Simulation summary

Compound  Symmetry  Functional  me* [m0]
ordered YSc0.5In0.5N2  I-4m2, #119  MS2  0.33